Simulation summary

amorphous InGaZnO4 quenched at 3 K/ps, Ga atom (bonded to 4 O; 3.76 Å from the defect) at an O vacancy holding one H (charge +1; as H on metal; the missing O was bonded to 2 Ga and 1 Zn; nearest metals Ga at 1.7 Å, Zn at 1.8 Å, Ga at 2.1 Å, Zn at 3.6 Å and In at 3.6 Å) by DFT (r2SCAN) (remark: not checked against measurements; a learned potential made the glass; includes a lasting rearrangement of the glass; without the cell's charged background, about 0.2 eV higher per unit of positive charge; with the core hole its sign may differ) -> initial-state Ga 1s binding-energy shift (relative to its element's mean in the defect-free film) -0.18 eV, initial-state Ga 1s binding-energy shift (relative to the same atom without the defect) -0.08 eV
W(110) slab with a single Pt-for-W substitution at 4.4 Å depth by rev-vdW-DF2 -> height of Pt above the clean surface's top atoms -4.44 Å, displacement of Pt from the lattice site 0.02 Å, distance from Pt to the nearest W 2.77 Å, Bader charge of Pt -1.14 e, largest displacement of a host atom 0.05 Å
ScAl7N8 in Cm, Mo on Sc's site, an ordered alloy by r²SCAN with HSE06 band edges (remark: less sure for a partly filled d or f shell; a charge may not be stable; the host's gap may be too narrow) -> transition level above valence band (0/-1) 4.80 eV, transition level below conduction band (0/-1) 0.55 eV, transition level above valence band (-1/-2) 4.98 eV, transition level below conduction band (-1/-2) 0.37 eV
sulfur ingress at the (111) face of rhodium, S coverage 1.8 atoms/nm², from the most stable surface site to the most stable subsurface site up to 2.15 Å deep by rev-vdW-DF2 + harmonic transition-state theory (remark: not checked against measurements; the saddle leads to a state with a displaced host atom) -> log10 of the rate constant in s⁻¹ (200 °C) -15.6, log10 of the rate constant in s⁻¹ (300 °C) -10.7, log10 of the rate constant in s⁻¹ (400 °C) -7.2